First-principles data

formula	case	functional	remark	binding energy of the reactant to the surface (negative if bound) [eV]	reaction energy ΔE (separated reactants → product) [eV]
otherwise H-covered Si(110)	reaction Si2Cl6(g) → Si2Cl5* + Cl* (dissociative adsorption) at two bonded surface atoms (bare Si and bare Si), 1.25 nm² cell	HSE06-D3(BJ)//r2SCAN+rVV10	not checked against measurements	-0.60	-2.49